DFT results

* NaAl2S3I (Cm): mTASK calculated energy gap 4.4 eV